Calculated properties

* Li10CuAgO8 in C2/m: PBEsol volume 9.8 Å³/atom
* (110)-oriented Ru3Sr2O8 surface in C2/m, 5.4 Å thick film: HSE06 largest spin moment on one atom 1.334 μB
* YMg15 in P-6m2, indium substitutional on magnesium (In_Mg) (site 5 of 5), site fraction 1/30: HSE06 density of states within about 0.4 eV of the Fermi level 0.400 states/eV per atom
* InTi2N MAX phase, calcium substitutional on indium (Ca_In), site fraction 1/8: HSE06 density of states within about 0.4 eV of the Fermi level 0.419 states/eV per atom
* Rh4SrSi3 in P4/mmm, neutral interstitial strontium (Sr_i), cell size N_atoms = 32: MVS density of states within about 0.4 eV of the Fermi level 0.395 states/eV per atom
* (11-20)-oriented SnTi4PN2 surface in P-6m2, 4.7 Å thick film: r2SCAN surface energy 1.76 J/m2
* SnGaTe in R-3m: vdW-DF3-opt1 density of states within about 0.2 eV of the Fermi level 0.146 states/eV per atom
* In3Al2AsSb4 in Imm2: PBEsol calculated gap between filled and empty levels 0.136 eV